compound, symmetry, system, theory, result
GeSbAsSe₅, Pna2₁, -, r²SCAN+rVV10, calculated density 5.19 g cm⁻³; formation energy with respect to competing phases 8 meV atom⁻¹; E_coh per atom 3.17 eV per atom
Co₂CrGe, P6₃/mmc, "double counting: fixed, bands: pbesol, kelvin: 600", "PBEsol+DMFT at 600 K with a fixed double counting, paramagnetic", paramagnetic DMFT band gap 0.0 eV; maximum persistent local magnetic moment along one axis in the paramagnetic state (DMFT) 2.17 μB; largest equal-time local moment ⟨m_z²⟩^(1/2) from dynamical mean-field theory (DMFT) 2.96 μB